{"compound": "LiPt2Be intermetallic", "space_group": "#166", "method": "r2SCAN", "net magnetic moment [μB/atom]": 0.00}
{"compound": "RbScTe2", "space_group": "R-3m", "method": "r2SCAN", "net magnetic moment [μB/atom]": 0.00}
{"compound": "CuSe2Cl", "space_group": "#14", "method": "r²SCAN+D4", "net magnetic moment [μB/atom]": 0.00}
{"compound": "LiO2 (lithium oxide)", "space_group": "#12", "method": "r²SCAN+rVV10", "net magnetic moment [μB/atom]": 0.00}
{"compound": "RbInO2 (rubidium indium oxide)", "space_group": "#166", "method": "r²SCAN+rVV10", "net magnetic moment [μB/atom]": 0.00}
{"compound": "3R β-CuSCN", "method": "r²SCAN+rVV10", "net magnetic moment [μB/atom]": 0.00}
{"compound": "TaRh2Ir", "space_group": "P4/mmm", "method": "r2SCAN", "net magnetic moment [μB/atom]": 0.00}
{"compound": "Ba2Pt2I", "space_group": "P63/mmc", "method": "r²SCAN+rVV10", "remark": "the magnetic order is undecided", "net magnetic moment [μB/atom]": 0.04}